Computed values

transition-state theory on rev-vdW-DF2//r2SCAN+rVV10 predicts that the reaction [C3H9O3Si]* + HfCp(NMe2)3 → NMe2* + [C3H9O3Si]Hf(C5H5)(NMe2)2* (HfCp(NMe2)3 = (cyclopentadienyl)tris(dimethylamido)hafnium) at a full inhibitor layer of trimethoxy(phenyl)silane (bound by SiPh(OMe)3 → SiC9H13O3* + ½ H2; 1.3 per nm²) on bare W(110) slab (supercell area 1.48 nm², p_gas = 10 Pa) (remark: not checked against measurements; a product has no bond to the surface, and might desorb; other bonds change too; with estimated vibrations) has a log10 of the site-normalised net rate (s⁻¹) at 150 °C, parallel reactions not considered of -24.5, a log10 of the site-normalised net rate (s⁻¹) at 250 °C, parallel reactions not considered of -21.2 and a log10 of the site-normalised net rate (s⁻¹) at 350 °C, parallel reactions not considered of -18.9.

transition-state theory on rev-vdW-DF2//r2SCAN+rVV10 gives the reaction Ru(PhEt)(Et-chd·H)* + H2 → RuH(PhEt)* + Et-chd·H2 on methylated amorphous SiO2 (a model of SiOCH), with 2.8 Si-CH3 and 1.4 OH per nm², carrying the product of O-H* + Ru(PhEt)(Et-chd) → O-Ru(PhEt)(Et-chd·H)* (supercell area 1.45 nm², p_gas = 10 Pa) (remark: not checked against measurements; a higher saddle may lie on the way; a lower path may exist; an unconfirmed saddle; its electronic state is in doubt; one patch of a glass that a learned potential made; the slab may have a lower form; with estimated vibrations) a log10 of the site-normalised net rate (s⁻¹) at 150 °C, parallel reactions not considered of -13.9, a log10 of the site-normalised net rate (s⁻¹) at 250 °C, parallel reactions not considered of -10.7, a log10 of the site-normalised net rate (s⁻¹) at 350 °C, parallel reactions not considered of -8.5 and a log10 of the site-normalised net rate (s⁻¹) at 450 °C, parallel reactions not considered of -6.9.

transition-state theory on HSE06-D3(BJ)//r2SCAN+rVV10 gives the reaction Mo(CO)6 → Mo(CO)5* + CO at a full inhibitor layer of pivalic acid (bound by tBuCOOH + NH2* → C5H9O2* + NH3; 3.4 per nm²) on amorphous Si3N4 with 4.3×10¹⁴ cm⁻² NH2 and 4.3×10¹⁴ cm⁻² NH (supercell area 1.16 nm², p_gas = 10 Pa) (remark: not checked against measurements; from a constrained structure, not a true saddle; its edge-sharing tetrahedra may be unusually reactive; one patch of a glass that a learned potential made; the final products' energy is unknown; the slab has a lower form; with estimated vibrations) a log10 of the site-normalised net rate (s⁻¹) at 150 °C, parallel reactions not considered of -71.7, a log10 of the site-normalised net rate (s⁻¹) at 250 °C, parallel reactions not considered of -58.1 and a log10 of the site-normalised net rate (s⁻¹) at 350 °C, parallel reactions not considered of -48.8.

transition-state theory on ωB97M-V//r2SCAN+rVV10 predicts that the reaction TiCl4 → TiCl3* + Cl* on amorphous HfO2 film surface with an areal OH density of 6.7/nm² (supercell area 1.19 nm², p_gas = 10 Pa) (remark: r2SCAN+rVV10 missed its lab check on sticking probabilities; a lower path may exist; a proton moves first, over the path's highest saddle; includes a surface proton's move; one patch of a glass that a learned potential made; other bonds change too; the adsorbed molecule has a nearly broken bond; the product can fall back, so it assumes a further step that takes 1 s) has a log10 of the site-normalised net rate (s⁻¹) at 150 °C, parallel reactions not considered of -4.7, a log10 of the site-normalised net rate (s⁻¹) at 250 °C, parallel reactions not considered of -3.8, a log10 of the site-normalised net rate (s⁻¹) at 350 °C, parallel reactions not considered of -3.2 and a log10 of the site-normalised net rate (s⁻¹) at 450 °C, parallel reactions not considered of -2.8.

transition-state theory on r2SCAN+rVV10 gives the reaction HfCl4 → HfCl3* + Cl* at a full inhibitor layer of hexafluoroacetylacetone (enol) (bound by Hhfac → C5HO2F6* + ½ H2; 2.5 per nm²) on bare Ru(0001) slab (supercell area 1.57 nm², p_gas = 10 Pa) (remark: not checked against measurements; from a constrained structure, not a true saddle; the inhibitors move aside, over an unknown barrier; the product can fall back, so it assumes a further step that takes 1 s; the top may be a constrained point on the way into the layer; with estimated vibrations) a log10 of the site-normalised net rate (s⁻¹) at 150 °C, parallel reactions not considered of -5.1, a log10 of the site-normalised net rate (s⁻¹) at 250 °C, parallel reactions not considered of -6.6 and a log10 of the site-normalised net rate (s⁻¹) at 350 °C, parallel reactions not considered of -7.6.

transition-state theory on rev-vdW-DF2//r2SCAN+rVV10 predicts that the reaction CH3S* + H2 → MeSH + H* at a full inhibitor layer of methanethiol (bound by MeSH → CH3S* + ½ H2; 6.1 per nm²) on bare Cu(111) slab (supercell area 1.48 nm², p_gas = 10 Pa) (remark: r2SCAN+rVV10 missed its lab check on layers' densities and losses; a higher saddle may lie on the way) has a log10 of the site-normalised net rate (s⁻¹) at 150 °C, parallel reactions not considered of -8.4, a log10 of the site-normalised net rate (s⁻¹) at 250 °C, parallel reactions not considered of -6.3, a log10 of the site-normalised net rate (s⁻¹) at 350 °C, parallel reactions not considered of -4.8 and a log10 of the site-normalised net rate (s⁻¹) at 450 °C, parallel reactions not considered of -3.8.

transition-state theory on r2SCAN+rVV10 predicts that the reaction Mo(cht)(CO)3 → Mo(cht)(CO)2* + CO (Mo(cht)(CO)3 = tricarbonyl(cycloheptatriene)molybdenum) at a full inhibitor layer of ethanol (bound by EtOH + OH* → C2H5O* + H2O; 5.4 per nm²) on amorphous Al2O3 with 7.2 OH per nm² (1.11 nm² cell, gas at 10 Pa) (remark: not checked against measurements; from a constrained structure, not a true saddle; one patch of a glass that a learned potential made; the final products' energy is unknown; the slab has a lower form; with estimated vibrations) has a log10 of the site-normalised net rate (s⁻¹) at 150 °C, parallel reactions not considered of -57.6, a log10 of the site-normalised net rate (s⁻¹) at 250 °C, parallel reactions not considered of -47.0 and a log10 of the site-normalised net rate (s⁻¹) at 350 °C, parallel reactions not considered of -39.8.

transition-state theory on optB88-vdW//r2SCAN+rVV10 gives the reaction hexyne → C6H9* + H* (by C-H scission; hexyne = 3-hexyne) on bare Mo(110) (1.12 nm² cell, gas at 10 Pa) (remark: r2SCAN+rVV10 missed its lab check on sticking probabilities; assumes that the H is carried off) a log10 of the site-normalised net rate (s⁻¹) at 150 °C, parallel reactions not considered of 4.5, a log10 of the site-normalised net rate (s⁻¹) at 250 °C, parallel reactions not considered of 4.4, a log10 of the site-normalised net rate (s⁻¹) at 350 °C, parallel reactions not considered of 4.4 and a log10 of the site-normalised net rate (s⁻¹) at 450 °C, parallel reactions not considered of 4.3.